According to LAK on r2SCAN geometries, an O atom (neighbours Ga at 1.83 Å (which has 4 O), Zn at 2.07 Å (4 O), In at 2.18 Å (5 O); H at 2.06 Å; 2.06 Å from the defect) at interstitial H (charge 0; as H on metal; nearest metals Zn at 2.0 Å, Ga at 2.5 Å, Zn at 2.6 Å, Ga at 2.8 Å and Ga at 3.2 Å) in amorphous InGaZnO4 (remark: a learned potential made the glass; the structure isn't a minimum in HSE06; this form is never the stable one in HSE06) has an isotropic ¹⁷O hyperfine coupling of -101 MHz, a principal ¹⁷O hyperfine value (smallest in size) of -76.0 MHz, a principal ¹⁷O hyperfine value (middle in size) of -76.0 MHz and a principal ¹⁷O hyperfine value (largest in size) of -151 MHz.